When a 4-atom Sb cluster on bare TiN(100) (lowest heaped or upright form) is calculated with r2SCAN+rVV10, the minimum Sb–Sb distance within the cluster is 2.81 Å, the minimum distance to surface N atoms is 2.85 Å, the cluster charge by Bader (QTAIM) partitioning is -0.86 e, the Hirshfeld net spin population N↑ − N↓ of the cluster is 0.0 Bohr magnetons and the energy to detach the cluster from the support with its shape held frozen (positive if bound) is 3.51 eV. When antipolar orthorhombic (Pbca) HfO2 with Al on 6.25% of the cation sites and compensating vacancies on 1.56% of the O sites, with the dopants filling adjacent cation planes in turn, normal to the polar phase's b axis (Hf$_{30}$Al$_2$O$_{63}$ supercell, zero stress) is calculated with r2SCAN+rVV10 (remark: not checked against measurements), the energy relative to the polar o-phase (Pca2_1) is -6.5 meV per formula unit.